First-principles data

At the PET-OMat-S (machine-learned potential) level, a neutral Pd vacancy (10-fold site) in BaPt4Pd8 (space group C2/m) (26-atom cell, from the pure elements) shows a defect formation energy of 0.99 eV.
At the DFT-r2SCAN level, a neutral Co-site vacancy (V_Co) in Mo-Co-Ni compound MoCoNi₂ (space group No. 139) (36-atom host supercell) shows a mean outward NN displacement Δr around the defect of -0.019 Å and a largest displacement of a host atom of 0.042 Å.
At the DFT-r2SCAN level, a nanosheet of Sn₃Se₂S₄ shows an ionization potential (IP) of 6.81 eV.
At the r2SCAN+rVV10 level, the (11-20) facet of zinc molybdenum fluoride (ZnMoF₆) (space group No. 148) (slab thickness = 10.4 Å) shows an ionization potential (IP) of 6.15 eV.
According to MS2, Ca2Pt3Sb (space group R-3m) has an electronic density of states near the Fermi level (within about 0.4 eV) of 0.431 states/eV per atom.
According to DFT-r2SCAN, cesium rubidium magnesium bromide (CsRb₂MgBr₅) (space group No. 71) has an E_f of -2.03 eV/atom.
According to DFT-r2SCAN, the Zr-Pt-Ni-Pd compound ZrPtNi₃Pd (space group No. 160) has an E_f of -0.47 eV/atom.
At the PBEsol+DMFT level, Ge-site Sb (Sb_Ge) in iron germanide (Fe₁₃Ge₃) (space group No. 221) (substituted fraction x = 1/6) shows a highest long-lived on-site d-electron moment in the paramagnetic (PM) phase of 2.428 Bohr magnetons and a highest instantaneous on-site magnetic moment of the d electrons of 2.651 Bohr magnetons.
According to OFR2, Ga-site Te (Te_Ga) in α-silver gallate (space group No. 166) (substituted fraction x = 1/13) (remark: doubtful: it includes the strain energy of another functional's geometry) has a substitutional energy of 4.89 eV.
At the HSE12 level, boron monoselenide (space group No. 166) shows a strong-absorption edge at α = 10 × 10⁴ cm⁻¹ of 4.488 eV, a spectral reflectance at 589 nm of 20.00 %, a refractive index at 589 nm of 2.618, an optical constant k at λ = 589 nm of 0.000, a refractive index at 193 nm of 3.494 and an optical constant k at λ = 193 nm of 1.280.
According to DFT-r2SCAN, O-site Br (Br_O) (4-fold site) in γ-Ba₄Ta₂O₉ (space group No. 176) (substituted fraction x = 1/18) (remark: doubtful: differences from other cells or methods may come from unequal k-meshes, smearings or other settings) has a maximum atom-resolved spin moment of 0.280 Bohr magnetons.
At the DFT-r2SCAN level, the (110) facet of Hf-Ti-Ag compound HfTiAg₂ (space group No. 99) (slab thickness = 4.7 Å) shows an electronic density of states near the Fermi level (within about 0.2 eV) of 1.185 states/eV per atom.
At the DFT-r2SCAN level, cobalt copper oxide (CoCuO₃) (space group No. 148) shows a bulk elastic modulus of 229 GPa.
According to HISS, ScTeI (space group No. 59) has a calculated minimum vertical band gap of 1.808 eV and a hole effective mass (harmonic mean over directions) of 0.366 m_0.
According to r2SCAN+SOC, the Mg-Pt-Zn compound Mg₃Pt₃Zn₂ (space group No. 193) has an electronic density of states near the Fermi level (within about 0.4 eV) of 0.344 states/eV per atom.
At the DFT-r2SCAN level, the (001) facet of rhodium silver fluoride (RhAg₂F₈) (space group No. 12) (slab thickness = 8.7 Å) shows an electronic density of states near the Fermi level (within about 0.2 eV) of 0.597 states/eV per atom, a spin polarization ratio near the Fermi energy of -54.67 % and a maximum atom-resolved spin moment of 0.928 Bohr magnetons.